Calculated properties

When Ru2Si (Pnma) (0.2 at.% Si-rich) is calculated with r2SCAN + transition-state theory with r2SCAN vibrations (remark: this method missed its lab check on diffusion in compounds; a lower path may exist), the Arrhenius activation energy at 300 °C of the net-transport (not tracer) diffusivity of whole formula units (along a) is 2.88 eV, the log10 of the net-transport (not tracer) diffusivity of whole formula units in cm²/s at 100 °C (along a) is -41.4, the log10 of the net-transport (not tracer) diffusivity of whole formula units in cm²/s at 300 °C (along a) is -27.8, the log10 of the net-transport (not tracer) diffusivity of whole formula units in cm²/s at 400 °C (along a) is -24.0, the prefactor of the net-transport (not tracer) diffusivity of whole formula units (along a) is 0.004 cm²/s and the activation volume of the net-transport (not tracer) diffusivity of whole formula units (along a) is 0.94 atomic volumes.
When pentatitanium trisilicide (P6_3/mcm) (0.2 at.% Si-rich) is calculated with PBEsol + transition-state theory with r2SCAN vibrations (remark: the same calculation in r2SCAN missed its lab check on diffusion in compounds; a lower path may exist), the Arrhenius activation energy at 300 °C of the net-transport (not tracer) diffusivity of whole formula units (along c) is 3.82 eV, the log10 of the net-transport (not tracer) diffusivity of whole formula units in cm²/s at 100 °C (along c) is -50.0, the log10 of the net-transport (not tracer) diffusivity of whole formula units in cm²/s at 300 °C (along c) is -32.7 and the log10 of the net-transport (not tracer) diffusivity of whole formula units in cm²/s at 400 °C (along c) is -27.7.
We ran PBEsol + transition-state theory with r2SCAN vibrations on YSi (Cmcm) (stoichiometric crystal) (remark: the same calculation in r2SCAN missed its lab check on diffusion in compounds; a lower path may exist) and found that its Arrhenius activation energy at 300 °C of the net-transport (not tracer) diffusivity of whole formula units (along c) is 4.42 eV, its log10 of the net-transport (not tracer) diffusivity of whole formula units in cm²/s at 100 °C (along c) is -60.1, its log10 of the net-transport (not tracer) diffusivity of whole formula units in cm²/s at 300 °C (along c) is -39.3 and its log10 of the net-transport (not tracer) diffusivity of whole formula units in cm²/s at 400 °C (along c) is -33.5.
We ran r2SCAN + transition-state theory with r2SCAN vibrations on Re2Al (I4/mmm) (0.2 at.% excess Re) (remark: this method missed its lab check on diffusion in compounds; a lower path may exist) and found that its Arrhenius activation energy at 300 °C of the net-transport (not tracer) diffusivity of whole formula units (in the basal plane) is 5.20 eV, its log10 of the net-transport (not tracer) diffusivity of whole formula units in cm²/s at 100 °C (in the basal plane) is -72.4, its log10 of the net-transport (not tracer) diffusivity of whole formula units in cm²/s at 300 °C (in the basal plane) is -47.9, its log10 of the net-transport (not tracer) diffusivity of whole formula units in cm²/s at 400 °C (in the basal plane) is -41.1, its prefactor of the net-transport (not tracer) diffusivity of whole formula units (in the basal plane) is 0.007 cm²/s and its activation volume of the net-transport (not tracer) diffusivity of whole formula units (in the basal plane) is 1.22 atomic volumes.
When Rh2Si (Pnma) (0.2 at.% Si-rich) is calculated with PBEsol + transition-state theory with r2SCAN vibrations (remark: the same calculation in r2SCAN missed its lab check on diffusion in compounds; a lower path may exist), the Arrhenius activation energy at 300 °C of the net-transport (not tracer) diffusivity of whole formula units (along b) is 1.49 eV, the log10 of the net-transport (not tracer) diffusivity of whole formula units in cm²/s at 100 °C (along b) is -26.6, the log10 of the net-transport (not tracer) diffusivity of whole formula units in cm²/s at 300 °C (along b) is -19.3 and the log10 of the net-transport (not tracer) diffusivity of whole formula units in cm²/s at 400 °C (along b) is -17.4.
When Pd2Si (P-62m) (stoichiometric crystal) is calculated with RPBE + transition-state theory with r2SCAN vibrations (remark: the same calculation in r2SCAN missed its lab check on diffusion in compounds; a lower path may exist; may depend on the cell's size; the crystal distorts easily, so it may depend on the cell), the Arrhenius activation energy at 300 °C of the net-transport (not tracer) diffusivity of whole formula units (in the basal plane) is 2.76 eV.
When titanium monosilicide (Pnma) (exactly stoichiometric) is calculated with RPBE + transition-state theory with r2SCAN vibrations (remark: the same calculation in r2SCAN missed its lab check on diffusion in compounds; leaves out a mechanism that could be faster; a lower path may exist), the Arrhenius activation energy at 300 °C of the net-transport (not tracer) diffusivity of whole formula units (along a) is 5.20 eV, the log10 of the net-transport (not tracer) diffusivity of whole formula units in cm²/s at 100 °C (along a) is -68.6, the log10 of the net-transport (not tracer) diffusivity of whole formula units in cm²/s at 300 °C (along a) is -44.0 and the log10 of the net-transport (not tracer) diffusivity of whole formula units in cm²/s at 400 °C (along a) is -37.2.
When Al4Ca (I4/mmm) (0.2 at.% Ca-rich) is calculated with RPBE + transition-state theory with r2SCAN vibrations (remark: the same calculation in r2SCAN missed its lab check on diffusion in compounds; a lower path may exist), the Arrhenius activation energy at 300 °C of the net-transport (not tracer) diffusivity of whole formula units (in the basal plane) is 1.25 eV, the log10 of the net-transport (not tracer) diffusivity of whole formula units in cm²/s at 100 °C (in the basal plane) is -20.3, the log10 of the net-transport (not tracer) diffusivity of whole formula units in cm²/s at 300 °C (in the basal plane) is -14.3 and the log10 of the net-transport (not tracer) diffusivity of whole formula units in cm²/s at 400 °C (in the basal plane) is -12.7.
We ran RPBE + transition-state theory with r2SCAN vibrations on TiSi2 (Cmcm) (0.2 at.% excess Ti) (remark: the same calculation in r2SCAN missed its lab check on diffusion in compounds; leaves out a mechanism that could be faster; a lower path may exist) and found that its Arrhenius activation energy at 300 °C of the net-transport (not tracer) diffusivity of whole formula units (along b) is 5.38 eV, its log10 of the net-transport (not tracer) diffusivity of whole formula units in cm²/s at 100 °C (along b) is -67.8, its log10 of the net-transport (not tracer) diffusivity of whole formula units in cm²/s at 300 °C (along b) is -42.6 and its log10 of the net-transport (not tracer) diffusivity of whole formula units in cm²/s at 400 °C (along b) is -35.6.
When Ni2Al3 (P-3m1) (stoichiometric crystal) is calculated with r2SCAN + transition-state theory with r2SCAN vibrations (remark: this method missed its lab check on diffusion in compounds; leaves out a mechanism that could be faster; a lower path may exist), the Arrhenius activation energy at 300 °C of the net-transport (not tracer) diffusivity of whole formula units (along c) is 3.94 eV, the log10 of the net-transport (not tracer) diffusivity of whole formula units in cm²/s at 100 °C (along c) is -53.6, the log10 of the net-transport (not tracer) diffusivity of whole formula units in cm²/s at 300 °C (along c) is -35.1, the log10 of the net-transport (not tracer) diffusivity of whole formula units in cm²/s at 400 °C (along c) is -29.9, the prefactor of the net-transport (not tracer) diffusivity of whole formula units (along c) is 0.4 cm²/s and the activation volume of the net-transport (not tracer) diffusivity of whole formula units (along c) is 0.65 atomic volumes.
We ran PBEsol + transition-state theory with r2SCAN vibrations on Al2La (Fd-3m) (0.2 at.% Al-rich) (remark: the same calculation in r2SCAN missed its lab check on diffusion in compounds; a lower path may exist) and found that its Arrhenius activation energy at 300 °C of the net-transport (not tracer) diffusivity of whole formula units is 1.73 eV, its log10 of the net-transport (not tracer) diffusivity of whole formula units in cm²/s at 100 °C is -30.3, its log10 of the net-transport (not tracer) diffusivity of whole formula units in cm²/s at 300 °C is -22.1 and its log10 of the net-transport (not tracer) diffusivity of whole formula units in cm²/s at 400 °C is -19.8.
We ran RPBE + transition-state theory with r2SCAN vibrations on Zr4Al3 (P6/mmm) (exactly stoichiometric) (remark: the same calculation in r2SCAN missed its lab check on diffusion in compounds; leaves out a mechanism that could be faster; a lower path may exist) and found that its Arrhenius activation energy at 300 °C of the net-transport (not tracer) diffusivity of whole formula units (along c) is 4.97 eV, its log10 of the net-transport (not tracer) diffusivity of whole formula units in cm²/s at 100 °C (along c) is -64.8, its log10 of the net-transport (not tracer) diffusivity of whole formula units in cm²/s at 300 °C (along c) is -41.4 and its log10 of the net-transport (not tracer) diffusivity of whole formula units in cm²/s at 400 °C (along c) is -35.0.